[r2SCAN] CaMg₂P₂O₈ (R3̄) (remark: without LO-TO splitting): highest optical phonon frequency at Γ = 1193 cm-1
[r2SCAN] zinc-blende CdS, +2% [110] uniaxial strain: theoretical density = 4.690 g/cm3, average nearest-neighbor distance = 2.550 Å, minimum first-shell coordination distance d_min of Cd = 2.550 Å, longest Cd bond length in the first coordination shell = 2.554 Å, mean ε_trans = -0.750 %; vs observed: unstrained CdS (cubic, F-43m): density = 4.82 g/cm³
[PET-OMat-S (machine-learned potential)] TaNbAsP (Imm2): cell volume per atom = 16.9 Å^3/atom
[SevenNet-l3i5+D3(BJ) (machine-learned potential)] K₂CaI₂Br₂ (Cm): polycrystalline shear wave velocity = 1.494 km/s, Debye temperature ΘD from the average sound velocity = 149.4 K
[rVV10] Mo3S3Se2Te (Cm), -1.5% biaxial strain in the (001) plane: cell volume per atom = 20.4 Å^3/atom
[HSE06] Cu₂GeSTe₂ (Cm): cell volume per atom = 24.0 Å^3/atom
[PBEsol] Cd₂HfSnO₆ (R3), -1.5% (0001) biaxial strain (remark: without LO-TO splitting): highest optical phonon frequency at Γ = 742 cm-1
[HISS] K₃Bi₃Te₂SSe₃ (Cm): computed band gap = 1.90 eV